First-principles data

| compound | case | theory | remark | result |
|---|---|---|---|---|
| Si(100) 2×1 with both atoms of every dimer bearing one H, and Cl in place of 3.4 H per nm² | 1.18 nm² cell | r2SCAN+rVV10 | from a provisional projection | ⟨ICOHP⟩ of intact Si–Si back bonds, before modification, surface Si sites taking up 1 added Cl -5.35 eV; mean ICOHP of the intact Si–Si back bonds after modification, for surface Si bonded to 1 added Cl -5.31 eV |
| amorphous SiO2 with F (rearranged, 5.5 HF adsorbed per nm²) | 1.45 nm² cell | r2SCAN+rVV10 | a rebuilt layer, which a real surface needn't reach; from a provisional projection; one patch of a glass that a learned potential made | ⟨ICOHP⟩ of intact O–Si back bonds, before modification, surface O sites taking up 1 added H -9.03 eV; post-modification mean ICOHP of surviving back bonds to Si at surface O bonded to 1 added H -9.76 eV |
| initially bare Si0.5Ge0.5(100), with buckled dimers (p(2×2)), after adsorbing 1.6 HCl per nm² | 1.23 nm² cell | r2SCAN+rVV10 | from a provisional projection; one random arrangement of the alloy | ⟨ICOHP⟩ of intact Ge–Si back bonds, before modification, surface Ge sites taking up 1 added H -4.84 eV; post-modification mean ICOHP of surviving back bonds to Si at surface Ge bonded to 1 added H -5.20 eV |
| restructured a-Si3N4 with NH2 and NH groups after adsorption of 5.2 HCl molecules per nm² | 1.16 nm² cell | r2SCAN+rVV10 | a rebuilt layer, which a real surface needn't reach; from a provisional projection; one patch of a glass that a learned potential made | ⟨ICOHP⟩ of intact N–Si back bonds, before modification, surface N sites taking up 1 added H -8.54 eV; post-modification mean ICOHP of surviving back bonds to Si at surface N bonded to 1 added H -8.47 eV |